Within r2SCAN, BaAu2GaGe (I-4m2, No. 119) is found to have an a-axis lattice constant of 4.624 Å and a c-axis length of 10.84 Å. Aluminum incorporated on the indium sublattice (AlIn) (site 1 of 3) in In3Ga3As2Sb4 (P3m1, No. 156) (site fraction 1/9) was studied in r2SCAN, where its a-axis lattice constant equals 4.349 Å, its c-axis length equals 21.62 Å, its ⟨dNN⟩ (dopant site, 4-fold coordination) equals 2.640 Å and its relative variation of the volume per atom equals -1.105 %. Sr2HfSnO6 (I4/m, No. 87) was studied in r2SCAN, where its a-axis lattice constant equals 5.717 Å and its c-axis length equals 8.230 Å. Sc substituting for Ba (site 1 of 2) in hexagonal BaTiO3 (P63/mmc) (1 in 6) was studied in PBEsol, where its a-axis lattice constant equals 5.719 Å, its c-axis length equals 13.73 Å and its relative variation of the volume per atom equals -1.194 %. Within HSE06, ordered AgCl0.5Br0.5 (Fmm2, No. 42) is found to have an a-axis lattice constant of 11.75 Å, a b lattice parameter of 12.43 Å, a c-axis length of 7.194 Å, a ρ_calc of 4.186 g cm⁻³, a mean nearest-neighbour distance of 2.629 Å and a minimum interatomic distance of 2.585 Å. Within HSE06, barium yttrium oxide (BaY2O4) (Fd-3m, No. 227) is found to have an a-axis lattice constant of 9.933 Å, a ρ_calc of 5.139 g cm⁻³, a mean nearest-neighbour distance of 2.327 Å and a Ba–neighbour distance averaged over the 4 closest atoms of 2.502 Å. Within r2SCAN, scandium incorporated on the chromium sublattice (ScCr) in chromium gallium carbide MAX phase (site fraction 1/16) (remark: doubtful) is found to have an a-axis lattice constant of 2.918 Å, a c-axis length of 12.69 Å, a ⟨dNN⟩ (dopant site, 3-fold coordination) of 2.184 Å and a relative variation of the volume per atom of 7.472 %. Mg substituting for Na in Na4TcO5 (I4) (1 in 12) was studied in r2SCAN, where its a-axis lattice constant equals 7.020 Å, its c-axis length equals 4.974 Å, its ⟨dNN⟩ (dopant site, 6-fold coordination) equals 2.197 Å and its relative variation of the volume per atom equals -1.668 %. Within r2SCAN, Al5Sb3Se3 (Pmm2, No. 25) is found to have an a-axis lattice constant of 4.165 Å, a b lattice parameter of 12.47 Å and a c-axis length of 6.022 Å. Lead incorporated on the titanium sublattice (PbTi) in AlB2-type titanium diboride (P6/mmm, No. 191) (site fraction 1/8) was studied in r2SCAN, where its a-axis lattice constant equals 3.035 Å, its c-axis length equals 3.415 Å, its ⟨dNN⟩ (dopant site, 12-fold coordination) equals 2.561 Å and its relative variation of the volume per atom equals 6.714 %. Within r2SCAN, In7P2Sb5 (Cm, No. 8) is found to have an a-axis lattice constant of 7.805 Å, a b lattice parameter of 4.503 Å and a c-axis length of 25.96 Å. Li substituting for Hg (next to 4 Te) in Hg2ZnSTe2 (P3m1) (1 in 8) was studied in PBEsol, where its a-axis lattice constant equals 4.283 Å, its c-axis length equals 10.73 Å, its ⟨dNN⟩ (dopant site, 4-fold coordination) equals 2.640 Å and its relative variation of the volume per atom equals -2.519 %.